Simulation summary

Sn$_2$HfCa$_3$N$_6$ in C2/m, monoclinic
functional: r2SCAN
orientationally averaged effective hole mass (harmonic average): 0.581 m_e
shear modulus (VRH average): 108.8 GPa
E$_{Hill}$: 267.4 GPa
mixing enthalpy with respect to R$\bar{3}$m CaHfN$_2$ and R$\bar{3}$m CaSnN$_2$: 51.25 meV per atom
ν$_H$: 0.229
longitudinal wave velocity of the polycrystalline aggregate: 6.881 km s⁻¹

NbSe2Cl2 in P-1
functional: rev-vdW-DF2
orientationally averaged effective hole mass (harmonic average): 1.981 m_e

Cd$_6$S$_5$O in R3, rhombohedral
functional: optB88-vdW
orientationally averaged effective hole mass (harmonic average): 0.279 m_e

CsLiHgSe2 in I-4m2
functional: HSE12s
orientationally averaged effective hole mass (harmonic average): 0.450 m_e

Hf3ZrS2Se6 in Pm
functional: r2SCAN+D3(BJ)
orientationally averaged effective hole mass (harmonic average): 0.739 m_e

In$_4$K$_4$As$_3$P in P1, triclinic
functional: r2SCAN
orientationally averaged effective hole mass (harmonic average): 0.786 m_e
mixing enthalpy with respect to C2/m KInP and C2/m KInAs: 1.144 meV per atom

ScLu$_3$C$_3$ in Cc, monoclinic
functional: r2SCAN
orientationally averaged effective hole mass (harmonic average): 0.203 m_e
shear modulus (VRH average): 49.00 GPa
E$_{Hill}$: 127.0 GPa
mixing enthalpy with respect to I$\bar{4}$3d Sc$_4$C$_3$ and I$\bar{4}$3d Lu$_4$C$_3$: 8.274 meV per atom
ν$_H$: 0.296
longitudinal wave velocity of the polycrystalline aggregate: 4.214 km s⁻¹

Ag$_6$AsPO$_8$ in R3, rhombohedral
functional: PBEsol+D3
orientationally averaged effective hole mass (harmonic average): 2.051 m_e

InScN$_2$ in Pmc2$_1$, orthorhombic
functional: LAK
orientationally averaged effective hole mass (harmonic average): 1.645 m_e

Ti$_2$ScLiO$_6$ in Pmc2$_1$, orthorhombic
functional: PBEsol
remark: doubtful
orientationally averaged effective hole mass (harmonic average): 1.958 m_e

ZnCd$_2$MgTe$_4$ in Cm, monoclinic
functional: HSE06
orientationally averaged effective hole mass (harmonic average): 0.302 m_e

SiGeS4 in I41/a
functional: HSE06+D3(BJ)
orientationally averaged effective hole mass (harmonic average): 0.915 m_e